According to r²SCAN+rVV10, P63/mmc BN(0001) on R-3c RhF3(0001) has an interface separation energy of 0.427 J m⁻², a shortest interatomic distance across the interface of 2.19 Å and an interface dipole of -3.32 eV.

According to r²SCAN+rVV10, a tetragonal SrS₂ (112)/orthorhombic SrBi₂Ta₂O₉ (100) junction has a shortest interatomic distance across the interface of 2.38 Å and an interface dipole of -1.35 eV.